[PBEsol ΔSCF on r²SCAN+rVV10 geometries] Ru(0001)-(2×2) with 0.25 ML of O in hcp sites, Co atom (bonded to N and 3 C, and to 3 Ru of the surface) of intact adsorbed Co(CO)3(NO), areal coverage of 0.99 per square nanometer (remark: its lab check passed, but had no case like this; its calibration, in a metal, may not carry over; less sure for a transition metal in a compound): binding energy of the Co 2p3/2 photoemission line (zero at the Fermi level, calibrated using one measured line) = 779.87 eV
[r²SCAN ΔSCF on r²SCAN+rVV10 geometries] Cu(111) (clean surface), Co atom (bonded to 3 C and N, and to 3 Cu of the surface) of intact adsorbed Co(CO)3(NO), areal coverage of 1.14 per square nanometer (remark: its lab check passed, but had no case like this; its calibration, in a metal, may not carry over; less sure for a transition metal in a compound): binding energy of the Co 2p3/2 photoemission line (zero at the Fermi level, calibrated using one measured line) = 779.60 eV
[r²SCAN ΔSCF on r²SCAN+rVV10 geometries] Co(0001) (clean surface), surface Co atom (bonded to 9 Co, and to O of the adsorbate; 0.1 Å above the adsorbate-free surface's top heavy atom) beside intact adsorbed tricarbonyl(1,3-cyclohexadiene)ruthenium, areal coverage of 1.19 per square nanometer (remark: its lab check passed, but had no case like this; its calibration, in a metal, may not carry over; about the mean of a spin-split line): binding energy of the Co 2p3/2 photoemission line (zero at the Fermi level, calibrated using one measured line) = 778.24 eV